Computed values

| Compound | Space group | System | Method | Remark | Result |
|---|---|---|---|---|---|
| wurtzite gallium(III) nitride | P6$_3$mc | Al$_{\mathrm{Ga}}$-F$_{\mathrm{i}}$, defect charge +1, Cs point symmetry | PBEsol at r2SCAN's lattice | - | bond length F-N (at the defect) 1.532 Å; bond length Al-F (at the defect) 1.825 Å |
| (2×2)-O/Ru(0001) (0.25 ML, hcp hollow) | - | F atom (bonded to N; one of 3 alike) of intact adsorbed NF3, surface coverage 0.99 nm⁻² | r2SCAN+rVV10 | at best metastable, as a reacted form is lower | bond length F-N 1.39 Å; height above the adsorbate-free surface's top heavy atom 1.7 Å |